* AuCr₂GaO₄ (gold chromium gallium oxide) (space group C2/m, no. 12), (001) in-plane biaxial strain of -2%: DFT (PBEsol) (remark: not the ground state) magnetic moment per atom 0.72 μ_B/atom
* HfZrS₄ (hafnium zirconium sulfide) (space group P3m1, no. 156): PET-OMat-S+D3(BJ) (machine-learned potential) cell volume per atom 21.9 Å³ per atom
* Ba₂ZrSi₂O₈ (space group P4bm, no. 100), (001) in-plane biaxial strain of -1.5%: DFT (PBE) out-of-plane strain ε_⊥ for the (001) orientation 1.661 %
* KAgBr₂ (potassium silver bromide) (space group P3̄m1, no. 164): DFT-LDA electron effective mass 0.28 mₑ